| Crystal | Symmetry | System | Method | Remark | ω_max(Γ) [1/cm] |
|---|---|---|---|---|---|
| Ga2Al2BN5 | R3m | - | DFT (PBEsol) | without LO-TO splitting | 1099 |
| SrCaAgAs | F-43m | - | AM05 | without LO-TO splitting | 157 |
| PdNiSn₄ | P4/mmm | pressure: 2 GPa | hybrid DFT (HSE06) | without LO-TO splitting | 181 |
| BeCdSi₂As₄ | I4̄ | under uniaxial strain of -2.25% in the [001] direction, other dimensions fixed | DFT (PBEsol) | without LO-TO splitting | 488 |